Q: What does r2SCAN meta-GGA give for MnZr₂B₂ (space group P4/mbm)?
A: The site magnetic moment (max.) is 3.09 μ_B, the saturation magnetisation μ_0M_s is 0.00 T, the modulus of the electron spin polarization P(EF) is 0.00 % and the energy gain of the FM state over the most stable alternative spin configuration is -60 meV per magnetic atom.

Q: What does r²SCAN+U give for WSi₂O₆ (space group C2/c) (remark: the magnetic order is undecided)?
A: The site magnetic moment (max.) is 0.91 μ_B, the saturation magnetisation μ_0M_s is 0.21 T and the energy gain of the FM state over the most stable alternative spin configuration is 0.0 meV per magnetic atom.

Task: estimate the r2SCAN meta-GGA result for RuY₂Ge₂ (space group C2/m) (remark: the magnetic order is undecided).
Answer: site magnetic moment (max.) 0.06 μ_B, saturation magnetisation μ_0M_s 0.02 T, modulus of the electron spin polarization P(EF) 26 % and energy gain of the FM state over the most stable alternative spin configuration 2 meV per magnetic atom

Q: What does r2SCAN meta-GGA give for Mn2VO5 (space group Pnma) (remark: the magnetic order is undecided)?
A: The site magnetic moment (max.) is 4.03 μ_B, the saturation magnetisation μ_0M_s is 0.12 T and the energy gain of the FM state over the most stable alternative spin configuration is -22 meV per magnetic atom.

Experiment gives CoFe (Pm-3m) an ordered moment of 2.9 μB (for Fe, ordered alloy, neutron diffraction and magnetometer) and a saturation magnetisation of 2.433 T (wairauite).
Task: estimate the revTPSS result for B2 CoFe (space group Pm3̄m).
Answer: site magnetic moment (max.) 2.83 μ_B, saturation magnetisation μ_0M_s 2.42 T, modulus of the electron spin polarization P(EF) 53 % and energy gain of the FM state over the most stable alternative spin configuration 226 meV per magnetic atom

Task: estimate the r2SCAN meta-GGA result for RuUSb (space group P6̄2m) (remark: the magnetic order is undecided).
Answer: site magnetic moment (max.) 2.19 μ_B, saturation magnetisation μ_0M_s 0.41 T, modulus of the electron spin polarization P(EF) 70 % and energy gain of the FM state over the most stable alternative spin configuration 4 meV per magnetic atom

Q: What does r²SCAN+U give for Li4Ti5V3O16 (space group P2/m) (remark: the magnetic order is undecided)?
A: The site magnetic moment (max.) is 1.84 μ_B, the saturation magnetisation μ_0M_s is 0.00 T and the energy gain of the FM state over the most stable alternative spin configuration is -12 meV per magnetic atom.

Q: What does r²SCAN+U+rVV10 give for VCaSi₂O₆ (space group C2/c)?
A: The site magnetic moment (max.) is 2.21 μ_B, the saturation magnetisation μ_0M_s is 0.00 T and the energy gain of the FM state over the most stable alternative spin configuration is -78 meV per magnetic atom.

Task: estimate the r²SCAN+U result for TiFe₁₁O₁₆ (space group Pnnm).
Answer: site magnetic moment (max.) 3.86 μ_B, saturation magnetisation μ_0M_s 0.39 T and energy gain of the FM state over the most stable alternative spin configuration -166 meV per magnetic atom

Task: estimate the r²SCAN+U result for FeMnY₂O₆ (space group P2₁/c).
Answer: site magnetic moment (max.) 3.94 μ_B and energy gain of the FM state over the most stable alternative spin configuration -73 meV per magnetic atom

Task: estimate the r2SCAN meta-GGA result for Ru₂CoS₄ (space group R3m) (remark: the magnetic order is undecided).
Answer: site magnetic moment (max.) 2.14 μ_B, saturation magnetisation μ_0M_s 0.00 T and modulus of the electron spin polarization P(EF) 0.00 %

Task: estimate the r²SCAN+U result for Mn₃KO₆ (space group C2/c) (remark: the magnetic order is undecided).
Answer: site magnetic moment (max.) 3.34 μ_B, saturation magnetisation μ_0M_s 0.82 T and energy gain of the FM state over the most stable alternative spin configuration 0.0 meV per magnetic atom

Task: estimate the r2SCAN meta-GGA result for rock salt manganese selenide.
Answer: site magnetic moment (max.) 4.37 μ_B, saturation magnetisation μ_0M_s 0.00 T and energy gain of the FM state over the most stable alternative spin configuration -94 meV per magnetic atom

Q: What does r2SCAN meta-GGA give for V₂Y₂O₇ (space group Fd3̄m)?
A: The site magnetic moment (max.) is 0.84 μ_B, the saturation magnetisation μ_0M_s is 0.19 T, the modulus of the electron spin polarization P(EF) is 100 % and the energy gain of the FM state over the most stable alternative spin configuration is 9 meV per magnetic atom.

When MnBr2 (P-3m1) is measured, the ordered moment is 5 μB (CdI2 type, for Mn).
Q: What does r²SCAN+U+rVV10 give for MnBr2 (space group P-3m1)?
A: The site magnetic moment (max.) is 4.57 μ_B, the saturation magnetisation μ_0M_s is 0.00 T and the energy gain of the FM state over the most stable alternative spin configuration is -1 meV per magnetic atom.

Task: estimate the r²SCAN+U result for Cr₈Mn₃MgO₁₆ (space group P4̄m2) (remark: the magnetic order is undecided).
Answer: site magnetic moment (max.) 4.02 μ_B, saturation magnetisation μ_0M_s 0.12 T and energy gain of the FM state over the most stable alternative spin configuration -25 meV per magnetic atom

Task: estimate the r²SCAN+U result for Sr3CuMnO6 (space group C2/c).
Answer: site magnetic moment (max.) 2.62 μ_B, saturation magnetisation μ_0M_s 0.00 T and energy gain of the FM state over the most stable alternative spin configuration -6 meV per magnetic atom

Task: estimate the r²SCAN+rVV10 result for FeLaSi (space group P4/nmm).
Answer: site magnetic moment (max.) 2.39 μ_B, saturation magnetisation μ_0M_s 0.00 T, modulus of the electron spin polarization P(EF) 0.00 % and energy gain of the FM state over the most stable alternative spin configuration -145 meV per magnetic atom

Q: What does r2SCAN meta-GGA give for Ru₂Gd₅O₁₂ (space group C2/m)?
A: The site magnetic moment (max.) is 6.86 μ_B, the saturation magnetisation μ_0M_s is 0.00 T and the energy gain of the FM state over the most stable alternative spin configuration is -11 meV per magnetic atom.

Q: What does r2SCAN meta-GGA give for FeCoBi₂O₆ (space group R3)?
A: The site magnetic moment (max.) is 3.74 μ_B, the saturation magnetisation μ_0M_s is 0.00 T and the energy gain of the FM state over the most stable alternative spin configuration is -18 meV per magnetic atom.

Task: estimate the r2SCAN meta-GGA result for Sc₂La₂Si₂O (space group I4/mmm).
Answer: site magnetic moment (max.) 0.18 μ_B, saturation magnetisation μ_0M_s 0.13 T and modulus of the electron spin polarization P(EF) 38 %

Q: What does r²SCAN+U give for LiMn₂O₉P₂ (space group Pnma)?
A: The site magnetic moment (max.) is 3.41 μ_B, the saturation magnetisation μ_0M_s is 0.00 T and the energy gain of the FM state over the most stable alternative spin configuration is -2 meV per magnetic atom.

Q: What does r²SCAN+rVV10 give for GaFe₆ (space group R3̄m)?
A: The site magnetic moment (max.) is 2.75 μ_B, the saturation magnetisation μ_0M_s is 2.14 T, the modulus of the electron spin polarization P(EF) is 17 % and the energy gain of the FM state over the most stable alternative spin configuration is 69 meV per magnetic atom.

Task: estimate the r²SCAN+U result for WTiNiO₆ (space group P4₂nm).
Answer: site magnetic moment (max.) 1.69 μ_B, saturation magnetisation μ_0M_s 0.00 T and energy gain of the FM state over the most stable alternative spin configuration -4 meV per magnetic atom